Simulation summary

At the optB88-vdW level, the point defect N(S) (next to 1 Mo and 2 Nb) in NbMo2ReS8 (Pmm2, orthorhombic) (substitution level 1/16) shows a DOS within ~0.4 eV of E_F of 0.399 states/eV per atom.
According to vdW-DF-C09, the neutral point defect Vac(Ru) (next to 6 Al and 2 Ga) in Ru3GaAl2 (Cmmm, orthorhombic) (24-site supercell) has a DOS within ~0.4 eV of E_F of 0.759 states/eV per atom.
At the HISS level, the point defect Li(Zn) in ZnInSn (F-43m, cubic) (substitution level 1/8) shows a DOS within ~0.4 eV of E_F of 0.337 states/eV per atom.
At the DFT-PBEsol level, the neutral point defect Al(i) in YSc2AlC (P4/mmm, tetragonal) (30-site supercell) shows a DOS within ~0.4 eV of E_F of 0.436 states/eV per atom.
At the DFT-HSE06 level, the point defect Sc(Au) in purple plague (AuAl2) (substitution level 1/16) (remark: doubtful) shows a DOS within ~0.4 eV of E_F of 0.259 states/eV per atom.
At the r2SCAN+rVV10 level, the neutral point defect Vac(Pd) (site 2 of 2) in YPd4Zn8 (C2/m, monoclinic) (26-site supercell) shows a DOS within ~0.4 eV of E_F of 0.444 states/eV per atom.
According to r2SCAN+SOC, Pt5Ag (P4/mmm, tetragonal) has a DOS within ~0.4 eV of E_F of 1.107 states/eV per atom.
According to DFT-PBEsol, the point defect In(Nb) in niobium monosulfide (NbS) (P-3m1, trigonal) (substitution level 1/18) has a DOS within ~0.4 eV of E_F of 0.582 states/eV per atom.
At the DFT-HSE06 level, a neutral Pt vacancy (next to 2 Ag and 10 Pt) in Pt7Ag (Fm-3m) (32-atom cell) shows a DOS within ~0.4 eV of E_F of 0.875 states/eV per atom.
According to r2SCAN+SOC, PdAuSn4 (P4/mmm, tetragonal) has a DOS within ~0.4 eV of E_F of 0.397 states/eV per atom.
According to HSEsol, the point defect Ti(Sc) in ScZr3Co8 (R3m, rhombohedral) (substitution level 1/4) has a DOS within ~0.4 eV of E_F of 0.764 states/eV per atom.
At the DFT-PBEsol level, Ca3Cu6As3Sb2P (P31m, trigonal) shows a DOS within ~0.4 eV of E_F of 0.524 states/eV per atom.
At the optB88-vdW level, a neutral Ga vacancy in La4GaSb (C2/c) (24-atom cell) shows a DOS within ~0.4 eV of E_F of 1.269 states/eV per atom.
At the DFT-r2SCAN level, the point defect Al(Ge) in Ti3Ir2Ge3 (P-62m, hexagonal) (substitution level 1/9) shows a DOS within ~0.4 eV of E_F of 0.582 states/eV per atom.
According to vdW-DF2, the neutral point defect Vac(Al) (12-fold site) in LuFe4Al8 (I4/mmm, tetragonal) (26-site supercell) has a DOS within ~0.4 eV of E_F of 0.661 states/eV per atom, a degree of spin polarisation around E_F of -17.09 %, a net μ_spin per cell of 9.412 μB and a max. atomic spin moment m_s of 1.313 μB.
According to DFT-r2SCAN, the neutral point defect Ga(Sb) (4-fold site) in Ba2Pd4GaSb3 (P-4m2, tetragonal) (30-site supercell) has a DOS within ~0.4 eV of E_F of 0.532 states/eV per atom.
According to optB88-vdW, Zr2Ni2GeSb (Fdd2) has a DOS within ~0.4 eV of E_F of 0.413 states/eV per atom.
According to DFT (LDA), In substituting for Al in UNi4Al (F-43m) (1 in 4) has a DOS within ~0.4 eV of E_F of 1.627 states/eV per atom.
According to r2SCAN+SOC, the neutral point defect Vac(Ag) (site 4 of 5) in Ag12InSn3 (P4/mmm, tetragonal) (32-site supercell) has a DOS within ~0.4 eV of E_F of 0.323 states/eV per atom.
At the DFT-r2SCAN level, the point defect Rh(Si) in Fe5Si3 (P63/mcm, hexagonal) (x_Rh = 8.33%) shows a DOS within ~0.4 eV of E_F of 0.591 states/eV per atom, a degree of spin polarisation around E_F of -50.45 %, a net μ_spin per cell of 41.95 μB and a max. atomic spin moment m_s of 2.927 μB.
At the DFT-HSE06 level, the neutral point defect B(i) in Rh2Pd (P-3m1, trigonal) (27-site supercell) shows a DOS within ~0.4 eV of E_F of 1.015 states/eV per atom.
At the DFT-PBEsol level, the neutral point defect In(La) in LaYInGa (P4mm, tetragonal) (32-site supercell) shows a DOS within ~0.4 eV of E_F of 0.627 states/eV per atom.
At the GAM level, the point defect O(N) (next to 1 Y and 5 Zr) in YZr2N3 (I4/mmm, tetragonal) (substitution level 1/15) shows a DOS within ~0.4 eV of E_F of 0.266 states/eV per atom.
According to DFT-r2SCAN, the neutral point defect Vac(Zr) (6-fold site) in Hf2Zr3N4 (P-3m1, trigonal) (36-site supercell) has a DOS within ~0.4 eV of E_F of 0.343 states/eV per atom.